Simulation summary

crystal	system	method	remark	result
pristine ruthenium (0001) substrate	Cl atom (in CH3AlCl; bonded to Al, and to Ru of the surface) of reacted AlMeCl2 (split into CH3AlCl (on Ru) and Cl (on Ru)), adsorption density 0.99 nm⁻²	PBEsol ΔSCF on r2SCAN+rVV10 geometries	not checked against measurements; other products may be lower	core-level Cl 2p3/2 binding-energy shift (relative to Cl bonded to Al in gaseous AlMeCl2, after adding the adsorbate-free surface's work function) -2.21 eV
bare Pnma-NiSi(010) (shortest cell edge along b)	Cl atom (bonded to Al, and to Ni of the surface) of intact adsorbed AlCl3, adsorption density 0.89 nm⁻²	RPBE ΔSCF on r2SCAN+rVV10 geometries	not checked against measurements; the thin slab distorts; the surface is metastable, as it has a lower form	core-level Cl 2p3/2 binding-energy shift (relative to Cl bonded to Al in gaseous AlCl3, after adding the adsorbate-free surface's work function) -2.81 eV
a-InGaZnO4 with OH coverage of 6.9 nm⁻²	Cl atom (in Cl2HOZr; bonded to Zr; accepting an H bond from O; one of 2 alike) of the adsorbed product of the step O-ZrCl3* + H2O → O-ZrCl2(OH)* + HCl (earlier: ZrCl4 binds at O-H and loses Cl as HCl), adsorption density 0.86 nm⁻²	r2SCAN ΔSCF on r2SCAN+rVV10 geometries	not checked against measurements; one small patch, and a learned potential made the glass; the surface is metastable, as it has a lower form; the product may have lower forms	core-level Cl 2p3/2 binding-energy shift (relative to Cl bonded to Zr in gaseous ZrCl4) -3.10 eV; initial-state part of the Cl 2p3/2 shift (relative to Cl bonded to Zr in gaseous ZrCl4) -2.16 eV; final-state (screening) part of the Cl 2p3/2 shift (relative to Cl bonded to Zr in gaseous ZrCl4) -0.94 eV
p(2×1)-O/Mo(110) (0.5 ML, threefold hollow)	Cl atom (in AlCl2; bonded to Al; Cl-Al 2.12 Å) of reacted AlCl3 (split into AlCl2 (on O) and Cl (on Mo)), adsorption density 0.89 nm⁻²	PBEsol ΔSCF on r2SCAN+rVV10 geometries	not checked against measurements; other products may be lower	core-level Cl 2p3/2 binding-energy shift (relative to Cl bonded to Al in gaseous AlCl3, after adding the adsorbate-free surface's work function) -2.33 eV
OH-terminated α-cristobalite SiO2(101) bearing 4.9 single Si–OH groups per square nanometer	Cl atom (in C2H5Cl2HfO2; bonded to Hf; one of 2 alike) of the adsorbed product of the step O-HfCl3* + glycol → O-HfCl2(OCH2CH2OH)* + HCl (earlier: HfCl4 binds at O-H and loses Cl as HCl), adsorption density 0.61 nm⁻²	r2SCAN ΔSCF on r2SCAN+rVV10 geometries	not checked against measurements; the product may have lower forms	core-level Cl 2p3/2 binding-energy shift (relative to Cl bonded to Hf in gaseous HfCl4) -1.52 eV; initial-state part of the Cl 2p3/2 shift (relative to Cl bonded to Hf in gaseous HfCl4) -0.96 eV; final-state (screening) part of the Cl 2p3/2 shift (relative to Cl bonded to Hf in gaseous HfCl4) -0.56 eV
pristine copper (111) substrate	Cl atom (in C3H7Cl2Si; bonded to Si, and to Cu of the surface) of reacted Si(nPr)Cl3 (split into C3H7Cl2Si (on Cu) and Cl (on Cu)), adsorption density 1.14 nm⁻²	PBEsol ΔSCF on r2SCAN+rVV10 geometries	not checked against measurements; other products may be lower	core-level Cl 2p3/2 binding-energy shift (relative to Cl bonded to Si in gaseous Si(nPr)Cl3, after adding the adsorbate-free surface's work function) -2.25 eV
hydroxylated (-111) surface of monoclinic HfO2 with 2.3 terminal and 2.3 bridging OH groups per nm²	Cl atom (bonded to Hf of the surface; accepting an H bond from O) of reacted Si(nPr)Cl3 (split into C3H7Cl2Si (on Hf and O) and Cl (on Hf)), adsorption density 0.76 nm⁻²	PBEsol ΔSCF on r2SCAN+rVV10 geometries	not checked against measurements; other products may be lower	core-level Cl 2p3/2 binding-energy shift (relative to Cl bonded to Si in gaseous Si(nPr)Cl3) -3.22 eV
silicon (100) surface in the 2×1 reconstruction with one hydrogen atom bonded to each dimer atom	Cl atom (bonded to Si of the surface) of reacted GeCl4 (split into Cl3Ge (on Si) and Cl (on Si)), adsorption density 0.85 nm⁻²	HSE06 ΔSCF on r2SCAN+rVV10 geometries	not checked against measurements; other products may be lower	core-level Cl 2p3/2 binding-energy shift (relative to Cl bonded to Ge in gaseous GeCl4) -2.70 eV
bare wurtzite ZnO(10-10)	Cl atom (bonded to 2 Zn of the surface) of the adsorbed product of the step MoO2Cl2 → MoO2Cl* + Cl*, coverage 0.75 per nm²	r2SCAN ΔSCF on r2SCAN+rVV10 geometries	not checked against measurements; the product may have lower forms	core-level Cl 2p3/2 binding-energy shift (relative to Cl bonded to Mo in gaseous MoO2Cl2) -2.75 eV; initial-state part of the Cl 2p3/2 shift (relative to Cl bonded to Mo in gaseous MoO2Cl2) -1.40 eV; final-state (screening) part of the Cl 2p3/2 shift (relative to Cl bonded to Mo in gaseous MoO2Cl2) -1.35 eV
bare α-Al2O3 (0001) substrate	Cl atom (in Cl3Hf; bonded to Hf) of the adsorbed product of the step HfCl4 → HfCl3* + Cl*, adsorption density 0.73 nm⁻²	HSE06 ΔSCF on r2SCAN+rVV10 geometries	not checked against measurements; the product may have lower forms	core-level Cl 2p3/2 binding-energy shift (relative to Cl bonded to Hf in gaseous HfCl4) -2.73 eV
Ir(111), with a quarter layer of O in fcc hollows (2×2)	Cl atom (in Cl3Si; bonded to Si; one of 2 alike) of reacted Si2Cl6 (split into Cl2Si (on Ir and O), Cl3OSi (with O from the slab, on Ir) and Cl (on Ir)), coverage 0.98 per nm²	RPBE ΔSCF on r2SCAN+rVV10 geometries	not checked against measurements; other products may be lower; a charge-transfer final state, so the main line may lie higher	core-level Cl 2p3/2 binding-energy shift (relative to Cl bonded to Si in gaseous Si2Cl6, after adding the adsorbate-free surface's work function) -0.84 eV
bare RuAl(110)	Cl atom (bonded to Al and 2 Ru of the surface; one of 2 alike) of reacted Cl2 (split into 2 × Cl (on Al and Ru)), coverage 1.00 per nm²	r2SCAN ΔSCF on r2SCAN+rVV10 geometries	not checked against measurements; other products may be lower	core-level Cl 2p3/2 binding-energy shift (relative to Cl bonded to Cl in gaseous Cl2, after adding the adsorbate-free surface's work function) -4.24 eV; initial-state part of the Cl 2p3/2 shift (relative to Cl bonded to Cl in gaseous Cl2, after adding the adsorbate-free surface's work function) -0.53 eV; final-state (screening) part of the Cl 2p3/2 shift (relative to Cl bonded to Cl in gaseous Cl2, after adding the adsorbate-free surface's work function) -3.71 eV